First-principles data

When In3GaB4As6Sb2 [No. 1] is calculated with DFT (r2SCAN), the mean distance from Ga to its 4 nearest neighbours is 2.526 Å.